DFT-r2SCAN gives TaRhGa (#194) a real part of the dielectric constant at a wavelength of 633 nm of -4.3 and an optical dielectric constant (imaginary part, 633 nm) of 21.

DFT-r2SCAN gives ScPdPtCu (I-4m2) a real part of the dielectric constant at a wavelength of 633 nm of -1.1 and an optical dielectric constant (imaginary part, 633 nm) of 27.

DFT-r2SCAN predicts that ZrRhGa5 (P4/mmm) has a real part of the dielectric constant at a wavelength of 633 nm of 2.9 and an optical dielectric constant (imaginary part, 633 nm) of 19.

DFT-r2SCAN gives CaAg$_{4}$In$_{2}$Ga (#166) a real part of the dielectric constant at a wavelength of 633 nm of -15 and an optical dielectric constant (imaginary part, 633 nm) of 19.

DFT-r2SCAN gives Sr$_{2}$Ni$_{5}$B$_{4}$ (#12) a real part of the dielectric constant at a wavelength of 633 nm of -3.8 and an optical dielectric constant (imaginary part, 633 nm) of 17.

DFT-r2SCAN predicts that Zr$_{3}$Pd$_{2}$CuZn$_{3}$ (#189) has a real part of the dielectric constant at a wavelength of 633 nm of -4.0 and an optical dielectric constant (imaginary part, 633 nm) of 26.

DFT-r2SCAN gives CuAsSe (#62) a real part of the dielectric constant at a wavelength of 633 nm of 12 and an optical dielectric constant (imaginary part, 633 nm) of 11.

DFT-r2SCAN gives Ta$_{2}$P$_{5}$ (#62) a real part of the dielectric constant at a wavelength of 633 nm of 16 and an optical dielectric constant (imaginary part, 633 nm) of 14.